Formula  Space group  Case  Method  Remark  Result
YAlO3  Pnma  interstitial H, in the growth that favours it most  r²SCAN with HSE06 band edges  -  defect formation energy ΔH_D,q (q = +1, E_F = E_V) -1.19 eV; defect formation energy ΔH_D,q (q = 0, E_F = E_V) 4.21 eV; defect formation energy ΔH_D,q (q = -1, E_F = E_V) 8.10 eV
Cu4TlS3(001) surface  P4/mmm, tetragonal  terminated by half a layer of Tl over S  DFT-r2SCAN  -  E_vac − E_F 3.62 eV
Cs2NaMnF6  C2/m  (001) surface, ending in half a plane of Na over F, from the bulk band edges  DFT-HSE06  -  ionization potential (IP) 4.72 eV
Ge4Te3S(10-1) surface  P2/c, monoclinic  terminated by Ge4Te3S over Ge4Te3S, from the bulk band edges  r²SCAN+rVV10  -  ionization potential (IP) 4.21 eV
half-Heusler PdScSb(100) surface  F-43m, cubic  terminated by half a layer of Pd over ScSb, from the bulk band edges  DFT-r2SCAN  -  EA 3.50 eV
Fe3MnSi8(104) surface  P4/mmm, tetragonal  terminated by 4 Si over MnFe3  DFT-r2SCAN  -  local magnetic moment of the topmost Mn atoms 2.90 μ_B
Hf3Si2  P4/mbm  dilute Sb solute  DFT-r2SCAN  it replaces Si  enthalpy of solution at saturation 0.52 eV; volume change ΔV 10.0 Å³ per solute atom
AlGaSb2  I-42d, tetragonal  aluminum vacancy defect (Vac_Al)  r²SCAN+rVV10 with HSE06 band edges  further charges may be stable  number of unpaired electrons in the +1 charge state 0.00; number of unpaired electrons in the -1 charge state 0.00; number of unpaired electrons in the -2 charge state 1; number of unpaired electrons in the -3 charge state 0.00